Computed values

Compound	Case	Functional	Remark	Arrhenius activation energy of desorption of the gaseous product (250 °C) [eV]	Log10 of the rate constant of desorption of the gaseous product in s⁻¹ (250 °C)
OH-terminated amorphous HfO2 (6.7 OH nm⁻²)	reaction O-H* + Y(MeCp)3 → O-Y(MeCp)2* + MeCpH (Y(MeCp)3 = tris(methylcyclopentadienyl)yttrium) at a full inhibitor layer of butanethiol (bound by BuSH + OH* → C4H9S* + H2O; 3.3 per nm²), less one molecule per cell,, in-plane cell area 1.19 nm², pressure of the gas 10 Pa	transition-state theory on optB88-vdW//r²SCAN+rVV10	not checked against measurements; one patch of a glass that a learned potential made; the separated products may be too high; with estimated vibrations	1.01	7.3